a-InGaZnO (In:Ga:Zn = 2:3:1), O atom (bonded to 1 In and 3 Ga; 3.37 Å from the defect) at an O vacancy holding one H (charge -1; as H on metal; the missing O was bonded to 1 In, 2 Ga and 1 Zn; nearest metals In at 1.6 Å, Ga at 2.0 Å, Ga at 2.1 Å, Zn at 2.7 Å and Ga at 3.5 Å)
functional: HSE06 on r2SCAN geometries
remark: such values missed their lab check; a learned potential made the glass; it may ionize in a larger cell; metals trap two of the electrons, and in HSE06 such forms are almost never as stable as charge +1; the sign means little, as η is near 1
C_Q(¹⁷O): -2.25 MHz

polar Pca2₁ phase of HfO2 with 12.5 cat.% La and 6.25 cat.% Mo, σ = 0, Hf26La4Mo2O64 SQS (one configuration), monodomain, direction 1 = longest axis, direction 3 = +P defined from the fluorite structure
functional: r2SCAN+rVV10
remark: not checked against measurements; uncertain, as one strain is very soft
piezoelectric coefficient d33: -3.4 pm/V
piezoelectric coefficient d31: -7.4 pm/V
piezoelectric coefficient d32: -0.2 pm/V
piezoelectric coefficient d15: -4.0 pm/V
piezoelectric coefficient d24: 8.2 pm/V

gaseous PdCl2(PMe3), name: dichloro(trimethylphosphine)palladium
functional: binary-encounter-Bethe (BEB) theory on G0W0 levels//ωB97X-D3(BJ)
remark: not checked against measurements
total ionization cross section at an incident electron energy of 10 eV: 0.273 Å²
total ionization cross section at an incident electron energy of 12 eV: 1.66 Å²
total ionization cross section at an incident electron energy of 15 eV: 4.87 Å²
total ionization cross section at an incident electron energy of 20 eV: 10.8 Å²
total ionization cross section at an incident electron energy of 30 eV: 19.0 Å²
total ionization cross section at an incident electron energy of 50 eV: 25.4 Å²

(0001) surface of α-Al2O3, hydroxylated with 15.3 bridging OH per nm², reaction O-H* + (O)2TaCl3* → (O)3TaCl2* + HCl (later ligand exchange; following O-H* + TaCl5 → O-TaCl4* + HCl and then O-H* + O-TaCl4* → (O)2TaCl3* + HCl; the grafted Ta is bonded to two O and one OH of the surface), simulation cell of area 1.37 nm²
functional: RPBE//r2SCAN+rVV10
remark: not checked against measurements
ΔE_rxn (to separated products): 0.71 eV
energy change to the adsorbed products, before desorption: 0.69 eV
energy of desorption of the volatile reaction product: 0.03 eV

paraguanajuatite (Bi₂Se₃), substitutional iridium impurity at the bismuth site
functional: HSE06
Ir–Se nearest-neighbour bond length for charge 0: 2.51 Å
displacement of Ir from the lattice site in charge state 0: 0.33 Å

HfB2 [P6/mmm, No. 191], O bound to the Hf vacancy, O adjacent to 1 B, relative to the defect-free crystal and gas-phase O2, pure Hf as reservoir for the removed Hf
functional: r²SCAN
remark: not checked against measurements
E_sol (no ZPE): 4.79 eV
heat of solution with zero-point correction: 4.84 eV

7.8 HBr nm⁻² on initially bare Si(111) with the (2×2) adatom–rest-atom reconstruction, reaction HBr(g) → HBr(surface, split or whole), cell area 1.53 nm²
functional: rev-vdW-DF2//r2SCAN+rVV10
remark: r2SCAN+rVV10 missed its lab check on metals; a rebuilt layer, which a real surface needn't reach
cumulative average reaction energy up to this coverage, starting from zero: -1.69 eV
mean energy change of the reaction on going from 5.9 nm⁻² to this coverage: -0.38 eV

splitting of surface-bound CH3CH2I into surface-bound C2H5 and I on the iridium (111) surface already carrying 1.9 cyclopentadienyl ligands per square nanometer, A = 1.61 nm²
functional: optB88-vdW//rev-vdW-DF2
remark: the same calculation in rev-vdW-DF2 missed its lab check on clean surfaces' barriers; the layer has a lower arrangement that the search missed; further bonds break past the saddle
transition-state energy relative to the adsorbed reactant: 0.37 eV
reverse barrier height, E_b,rev, from products at infinite separation on the surface: 1.64 eV

MoS2 [P6_3/mmc, No. 194], 2H, uniaxial tensile stress along [0001]
functional: r2SCAN+rVV10
gap between the layers (at 10% tensile strain): 3.714 Å
gap between the layers (at 11.3% tensile strain): 3.795 Å
gap between the layers (at 11.9% tensile strain): 3.832 Å
gap between the layers (at 12.5% tensile strain): 3.869 Å
gap between the layers (at 13.1% tensile strain): 3.908 Å
gap between the layers (at 13.8% tensile strain): 3.947 Å

the aqueous cleavage of the Sn-O bond of Sn(OH)3-OIn(OH)2(H2O) (a cluster model of an oxide of In, Ga, Zn or Sn, such as IGZO or ITO) by HCl, 3 further explicit waters, etchant at 1 mol/L, its parts already together, a path on which the metal first binds the new group
functional: B3LYP-D4/C-PCM
remark: this method missed its lab check; the metal has fewer neighbors than in many solids, so may react far more easily than its film; the metal may hold too few waters; ωB97M-V's barriers on metals are below measured ones; forms with a further bridge, which can be much lower, were left out
rise in G at 25 °C evaluated between the same two points as the ωB97M-V barrier: 47.4 kJ mol⁻¹

F⁻-mediated splitting of SiH2(GeH3)-GeH3 (SiGe model cluster) at its Si–Ge bond under aqueous conditions, A-type (associative) path, +1 explicit H2O, 1 M etchant
functional: ωB97M-V/C-PCM//B3LYP-D4
remark: this method missed its lab check; no saddle was found, so a constrained structure stands in for it; with so few waters the separated reactants lie too high, so the etchant seems too reactive
G_rel(TS2) at 25 °C (Si–Ge bond rupture, isolated reactants = 0): 19.3 kJ mol⁻¹
ΔG(TS3, Si–O formation) vs. separated reactants at 25 °C: 27.0 kJ mol⁻¹

hydroxylated (101) face of α-cristobalite SiO2 with 4.9 OH nm⁻² present as single silanols, band of the O-H stretch of OH bonded to Hf (the highest in wavenumber of 3 such; one mode per cell) at the reacting site before the step Hf-O-H* + GaMe3 → Hf-O-GaMe2* + CH4 (earlier: HfCl4 binds at O-H and loses Cl as HCl, then H2O replaces the grafted group's Cl with OH, releasing HCl (three times)), simulation cell of 1.6 nm²
functional: r2SCAN+rVV10
remark: such values missed their lab check in r2SCAN+rVV10
ω_harm: 3928 cm^-1
fundamental frequency in the Morse oscillator model: 3743 cm^-1
harmonic vibrational frequency upon H-to-D isotopic substitution: 2864 cm^-1

AlN, lithium-calcium pair (Li_Al–Ca_Al), charge -2, spin 1/2, about Cs symmetry, nucleus: Al with 4 N at 1.83 to 1.90 Å, 1.83 Å from the atom with the most spin, mean of 2 alike
functional: r2SCAN on HSE06 geometries
remark: the isotropic part lacks core polarization
isotropic component of the aluminum-27 hyperfine interaction: -30.5 MHz
b(²⁷Al) = (A_∥ − A_iso)/2: 0.61 MHz

fluorinated monoclinic HfO2(001) surface with 7.6 bridging F atoms per nm², surface Hf atom (bonded to 4 O and 2 F, and to N of the adsorbate; 1.0 Å below the adsorbate-free surface's top heavy atom) beside intact adsorbed pyridine, θ = 0.95 nm⁻²
functional: PBEsol ΔSCF on r2SCAN+rVV10 geometries
remark: its lab check passed, but had no case like this; one of several forms of this termination; the surface is metastable, as it has a lower form; its calibration, in a metal, may not carry over; less sure for a transition metal in a compound
binding energy E_b of the hafnium 4f7/2 level with respect to the vacuum level of the surface without adsorbates (calibrated to one measured line): 22.18 eV

initially bare 4H-SiC(11-20), after adsorbing 3.7 O per nm², 1.07 nm² cell
functional: HSE06//r2SCAN+rVV10
remark: a lower structure may exist; a rebuilt layer, which a real surface needn't reach; r2SCAN+rVV10 missed its lab check on level shifts
valence band maximum of the slab's upper half relative to vacuum: -6.09 eV
conduction band edge of the slab's upper half on the absolute (vacuum) scale: -3.86 eV

tetragonal SrTiO3 [I4/mcm, No. 140], rhenium incorporated on the titanium sublattice (Re_Ti), charge 0, spin 3/2, about C4h symmetry, nucleus: O with 1 Ti at 1.93 Å, 1 Re at 1.99 Å and 4 Sr at 2.78 to 2.80 Å, 1.99 Å from the atom with the most spin, mean of 6 alike
functional: r2SCAN on HSE06 geometries
remark: some of the distortion may be the host's own
nuclear quadrupole coupling constant of ¹⁷O: -2.55 MHz
spin-up minus spin-down electron count in the atom's Voronoi cell: 0.095 electrons